Computed values

BaMoON2 (space group C2221, orthorhombic); r2SCAN shifted to the HSE06 gap; refractive index in the long-wavelength limit 2.80; high-frequency relative permittivity 7.86; index of refraction n for 589 nm light 3.23; long-wavelength birefringence 0.346; birefringence (λ = 589 nm) 0.705; optical absorption edge at 1 μm⁻¹ (direct transitions only) 2.09 eV